- a bilayer of GaSe-type Ga2SeTe (Te-Ga-Ga-Se from the bottom) on SnSe2 sliding from AbC AbbA to AbC BccB stacking, sites lettered from the bottom, anions in capitals, strained to a common lattice: r²SCAN+rVV10 (remark: not checked against measurements; rough, as the gap is nearly or fully closed) change in the electrostatic potential discontinuity, top-side minus bottom-side vacuum 45.7 mV, switchable out-of-plane polarization P_2D (half the absolute change in dipole per area) 0.202 pC/m, interlayer binding energy (in AbC AbbA stacking) 15.94 meV/Å², sliding barrier out of AbC AbbA stacking 18.24 meV per unit cell, interlayer sliding barrier per unit area leaving AbC AbbA stacking 1.409 meV/Å², ΔEs per unit cell, starting from AbC BccB stacking 16.58 meV per unit cell